compound & symmetry & case & method & remark & result \\
\hline
amorphous InGaZnO4 of low density (5.24 g/cm³) & - & Ga atom (neighbours O at 1.80, 1.85, 1.87 and 1.99 Å; nearest metal Zn at 2.86 Å; 2.53 Å from the defect) at an O vacancy (charge +2; the missing O was bonded to 1 In, 1 Ga and 1 Zn; nearest metals In at 1.8 Å, Zn at 2.1 Å, Ga at 2.5 Å, Zn at 2.8 Å and Zn at 3.1 Å) & r2SCAN ΔSCF & not checked against measurements; a learned potential made the glass; includes a lasting rearrangement of the glass; without the cell's charged background, about 0.2 eV higher per unit of positive charge & core-electron binding energy shift ΔCEBE of Ga 2p from the Ga mean in the defect-free film 0.48 eV \\
4H-SiC & P63mc & interstitial N & G0W0@r2SCAN + r2SCAN relaxation energies & a lower state may be missing; the host's gap may be too narrow; not converged with the cell's size; not checked against measurements & ε(+1/0) − E$_v$ 1.12 eV; acceptor ionization energy (0/-1) 2.25 eV \\